Q: What does r2SCAN+rVV10 give for hexagonal Zr(0001) on an orthorhombic LaBO3(011) substrate, lattice match 2?
A: The minimum atom–atom distance between film and substrate is 2.19 Å and the interface dipole is 3.52 eV.

Q: What does r2SCAN with HSE06 band edges give for InGaAs2(110) with a Be overlayer (remark: this method failed a lab check: a barrier's change between two contacts on one III–V crystal; this method failed a lab check: a barrier's change between two nitrides or other such compounds on Si or Ge)?
A: The barrier height ΦBn is -0.388 eV and the barrier height ΦBp is 0.907 eV.

Task: estimate the r2SCAN+rVV10 result for tetragonal NdSF(001) on a cubic GaAs(100) substrate.
Answer: W_sep 1.04 J/m², minimum atom–atom distance between film and substrate 2.61 Å and interface dipole -0.165 eV

Q: What does r2SCAN+rVV10 give for cubic Al(100) on a rhombohedral ZnSnO3(11-20) substrate (remark: this method failed a lab check: work of separation)?
A: The W_sep is 2.70 J/m².

Task: estimate the r2SCAN+rVV10 result for cubic NdTe(100) on a hexagonal BeO(10-10) substrate.
Answer: minimum atom–atom distance between film and substrate 2.54 Å and interface dipole 0.682 eV

Task: estimate the r2SCAN+rVV10 result for tetragonal In(110) on a rhombohedral Al2O3(0001) substrate.
Answer: minimum atom–atom distance between film and substrate 2.44 Å and interface dipole -0.147 eV

Q: What does r2SCAN with HSE06 band edges give for Eu on Ge(001)?
A: The barrier height ΦBn is 0.271 eV and the barrier height ΦBp is 0.382 eV.

Task: estimate the r2SCAN+rVV10 with HSE06 band edges result for the rhombohedral KSmS2(10-14)/monoclinic SrBiO3(10-1) interface (remark: 4f levels left out).
Answer: valence band lineup (KSmS2 measured from SrBiO3) -0.0321 eV and conduction band lineup (KSmS2 measured from SrBiO3) 1.97 eV

Task: estimate the r2SCAN+rVV10 result for tetragonal WSi2(001) on an orthorhombic Hf3AlN(001) substrate, lattice match 3.
Answer: W_sep 3.77 J/m², minimum atom–atom distance between film and substrate 2.40 Å and work function difference (WSi2 minus Hf3AlN) 0.654 eV

Q: What does r2SCAN+rVV10 with HSE06 band edges give for the hexagonal InN(10-10)/orthorhombic PdS2(001) interface, lattice match 2?
A: The valence band lineup (InN measured from PdS2) is -0.912 eV and the conduction band lineup (InN measured from PdS2) is -1.13 eV.

Task: estimate the r2SCAN+rVV10 with HSE06 band edges result for orthorhombic IrSi(011)/rhombohedral InSe(0001) (remark: this method failed a lab check: a barrier's change between two metals on one substrate).
Answer: barrier height ΦBn -0.198 eV and barrier height ΦBp 1.32 eV

Q: What does r2SCAN+rVV10 give for Pm-3m AuZn(111) on P63/mmc BaAgP(0001) (remark: this method failed a lab check: work of separation)?
A: The W_sep is 0.993 J/m².

Q: What does r2SCAN+rVV10 give for I-42d AgAlSe2(101) on F-43m GaSb(100), fit 2?
A: The W_sep is 0.690 J/m², the minimum atom–atom distance between film and substrate is 2.37 Å and the interface dipole is 0.527 eV.

Q: What does r2SCAN+rVV10 give for Mo(110) on top of SrO(110) (rock salt type)?
A: The interface distance d_int is 2.10 Å.

Q: What does r2SCAN+rVV10 give for Pm-3n V3Sb(100) on Fm-3m TaN(100)?
A: The W_sep is 2.95 J/m², the minimum atom–atom distance between film and substrate is 1.93 Å and the work function difference (V3Sb minus TaN) is 0.359 eV.

Q: What does r2SCAN+rVV10 give for tetragonal ZnF2(100) on a tetragonal SnO2(100) substrate, lattice match 2?
A: The W_sep is 2.39 J/m², the minimum atom–atom distance between film and substrate is 1.93 Å and the interface dipole is -0.0426 eV.